First-principles data

Calculations on Cs2Nb2I3Br3 (space group Amm2) with r2SCAN (remark: doubtful) yield a hole effective mass mh* harmonically averaged over directions of 1.243 m₀.
Calculations on Ga5AlN6 (space group R3) with PBE yield a hole effective mass mh* harmonically averaged over directions of 0.478 m₀.
Calculations on Al5BN6 (space group R3) (ε_biax = -0.5% in the (0001) plane) with PBEsol yield a hole effective mass mh* harmonically averaged over directions of 0.679 m₀, an elastic strain energy of 0.788 meV/atom and an avg. in-plane stress (+ = tension) of -2.511 GPa.
Calculations on tetragonal perovskite BaTiO3 (-4.5% [001] uniaxial strain, lateral dimensions fixed) with PBEsol yield a hole effective mass mh* harmonically averaged over directions of 1.141 m₀.
Calculations on Ag2TaNbO6 (space group R-3) (+2% [0001] uniaxial strain, lateral dimensions fixed) with PBEsol yield a hole effective mass mh* harmonically averaged over directions of 1.570 m₀, an elastic strain energy of 3.577 meV/atom and a uniaxial stress (tension positive) of 5.245 GPa.
Calculations on LaB2O4Cl (space group P-1) with PBEsol yield a hole effective mass mh* harmonically averaged over directions of 2.308 m₀.
Calculations on Sn3GeSi2N8 (space group Pm) (ε_biax = +2% in the (100) plane) with LDA (remark: doubtful) yield a hole effective mass mh* harmonically averaged over directions of 1.672 m₀.
With PBE, we obtain for YAlTaNbO8 (space group P2) (uniaxial strain ∥ [010]: -1%) a hole effective mass mh* harmonically averaged over directions of 1.944 m₀, an elastic strain energy of 0.620 meV/atom and a uniaxial stress (tension positive) of -1.415 GPa.
With PBEsol, we obtain for RbAuSe (space group Cmcm) (+2.4% biaxial strain in (100), no Poisson relaxation) a hole effective mass mh* harmonically averaged over directions of 0.762 m₀, an elastic strain energy of 3.700 meV/atom and an avg. in-plane stress (+ = tension) of 0.711 GPa.
With rSCAN, we obtain for ZnTe (space group F-43m) a hole effective mass mh* harmonically averaged over directions of 0.225 m₀. Experimentally, it has a hole mass of 0.6 m_e (zinc blende, single value).
With GLLB-SC, we obtain for a free-standing 2D crystal of Bi2BrICl4 (in-plane strain: +1.5%, biaxial) a hole effective mass mh* harmonically averaged over directions of 4.302 m₀.
Calculations on CaPbTe2 (space group P4/mmm) with LDA yield a hole effective mass mh* harmonically averaged over directions of 0.103 m₀.